Computed values

At the r²SCAN level, beta-moly disilicide in P6_222 shows a calculated E_g of 0.16 eV.